Calculations on orthorhombic Ir2Te3 (Pbcn) with HSE06 yield a computed band gap of 0.00 eV.
With HSE06, we obtain for monoclinic ZrTiN2Cl2 (P21/m) a computed band gap of 2.24 eV.
Calculations on BaSnP2S6 (P21) with r2SCAN+rVV10 yield a computed band gap of 2.82 eV.
Calculations on orthorhombic NaLi2VO4 (Pmn21) with PBE yield a computed band gap of 3.95 eV.
Calculations on rhombohedral Na2MgIn2S5 (R3m) with r2SCAN yield a computed band gap of 1.71 eV.
Calculations on rhombohedral Sr2Mg15Al2 (R-3m) with r2SCAN yield a computed band gap of 0.00 eV.
Calculations on monoclinic RuAsTe (P21/c) with HSE06 yield a computed band gap of 0.73 eV.
With r2SCAN, we obtain for orthorhombic Ba2GaTaO6 (Cmcm) a computed band gap of 3.47 eV.
Calculations on monoclinic BiMgO2Cl (P21/m) with HSE06 yield a computed band gap of 4.76 eV.
With DD-r2SCANH, we obtain for gamma-silicon nitride (Fd-3m) a computed band gap of 5.55 eV. As measured, it has a band gap of 4.8 eV (c (cubic)).
With HSE06, we obtain for monoclinic FeAs4 (C2/m) a computed band gap of 0.68 eV.
With GW (G0W0 from r2SCAN), we obtain for orthorhombic Cs2AuBi (Cmcm) (start: r²SCAN) a computed band gap of 1.82 eV.
With HSEsol, we obtain for hexagonal LaHTe (P63/mmc) a computed band gap of 2.55 eV.
Calculations on rhombohedral Cs2Pb2S3 (R-3m) with HSE06 yield a computed band gap of 1.28 eV.
Calculations on orthorhombic Tl2PtBrCl3 (Amm2) with HSE06 yield a computed band gap of 2.24 eV.
Calculations on tetragonal Na2HgSnSe4 (I-4) with r2SCAN+rVV10 yield a computed band gap of 1.45 eV.